DFT results

r²SCAN predicts that LiZnI3 [P-1] has a r²SCAN energy gap without spin-orbit interaction of 3.48 eV.

r²SCAN gives Zn7Sr3Ba2 [P-62m] a D(E_F) of 0.69 per eV per atom.

r2SCAN+rVV10 gives Zr3In2Te6 [C2/m] an E_f of -0.8 eV atom⁻¹.

r2SCAN+rVV10 gives InHf4S8 [R-3m] (remark: metallic, and in good metals electrons carry most of the heat) a Pugh's ratio B/G of 1.14, a longitudinal speed of sound of 3.24 km/s, a transverse speed of sound of 2.06 km/s, a mean sound velocity v_m of 2.26 km/s, a θ_Debye of 229 K and a κ_L,min of 0.47 W m⁻¹ K⁻¹.